At the DD-r²SCAN level, Ca on Ga's site next to a vacancy of O in β-Ga2O3 in C2/m (on the O site with 3 Ga neighbours at a mean 1.91 Å and the Ga site with 6 O neighbours at a mean 2.00 Å, net spin 0 μB at charge +1 and 1 μB at charge 0) (remark: one charge is never the lowest (negative U); one vibration describes it poorly; the host also self-traps holes; from an extrapolated curve; such barriers missed their lab check, and real ones can be far lower) shows a Marcus capture barrier (hole capture at charge 0) of 0.37 eV.